Simulation summary

With r²SCAN+rVV10, we obtain for RuO4 adsorbed on a full inhibitor layer of butylphosphonic acid (bound by BuPO3H2 → PC4H10O3* + ½ H2; 5.4 per nm²) on clean Cu(111) (simulation cell cross-section 1.48 nm²) (remark: not checked against measurements; the adsorbed precursor is ionized, so this holds only at about one per cell) an energy of molecular adsorption, with negative values meaning bound of -0.69 eV. Calculations on the gas-phase dissociative ionization e⁻ + SiF4 → SiF3 + F⁺ + 2 e⁻ with r²SCAN-D4//ωB97X-D3(BJ) (remark: not checked against measurements) yield a thermodynamic threshold energy at 0 K of 24.37 eV. Calculations on a vacuum-separated Hf0.5Zr0.5O2 (100) slab containing 8 cation planes and constructed from the tetragonal structure (space group P42/nmc) (2 H2O adsorbed on each side of the slab per 37 Å² cell, Hf and Zr on alternating planes, indexed to a 3.6 × 3.6 × 5.2 Å bulk cell) with r²SCAN+rVV10 (remark: not checked against measurements; sensitive to the arrangement of H; the k-mesh can miss a band edge) yield a mean electron affinity χ of the two faces, referenced to the bulk conduction band minimum of 0.80 eV. With r²SCAN+rVV10, we obtain for a shorted capacitor of polar (Pca21) Hf0.5Zr0.5O2 (111) between Ru(0001) electrodes (6 cation planes thick, ordered alloy, hcp Ru strained to fit the film, abrupt single-domain model, polarization counted from cubic fluorite, with 1/2 O removed for each outermost cation at its top interface, polarized away from the top interface, at the interface that the polarization points toward) (remark: not checked against measurements) a 2D density of Hf(film)···Ru(electrode) close contacts of 13.3 per nm², a minimum Hf(film)–Ru(electrode) interatomic distance d_min of 2.97 Å and a mean separation of film Hf and electrode Ru atoms in contact across the interface of 3.28 Å. With RPBE on rescaled rev-vdW-DF2 geometries, we obtain for Cl_Co in CoSi(100) (Co/Si-terminated, site depth 3.0 Å) (chlorine relaxes away from the ideal site) (remark: the same calculation in rev-vdW-DF2 missed its lab check on pure metals; reference state: metastable, as a structure with a displaced host atom lies lower) an energy change on moving the impurity to this site from an equivalent site 4.3 Å below the surface of -1.16 eV. Calculations on the gas-phase reaction Pt(thd)2 → Pt(thd) + thd (thd: 2,2,6,6-tetramethyl-3,5-heptanedionato) with a collision-limit estimate on ωB97M(2)//PBE0-D3(BJ) (remark: not checked against measurements) yield an upper bound on log10(k∞/s⁻¹) at 200 °C of -31.3, an upper bound on log10(k∞/s⁻¹) at 300 °C of -21.7 and an upper bound on log10(k∞/s⁻¹) at 400 °C of -14.9. Calculations on a Zn atom (bonded to 4 O at 1.90 to 2.00 Å) in amorphous InGaZnO4 of low density (5.53 g/cm³) (defect-free, quenched sample 7) with r2SCAN meta-GGA (remark: such values missed their lab check; a learned potential made the glass) yield an electric quadrupole interaction constant C_Q(⁶⁷Zn) of 24.1 MHz and an EFG asymmetry parameter η of 0.27. Calculations on the elementary step CH2NH2* → CH2NH* + H* on the Al-terminated (110) surface of γ-TiAl with optB88-vdW//rev-vdW-DF2 (remark: not checked against measurements) yield a reaction energy with each species adsorbed separately of -0.36 eV.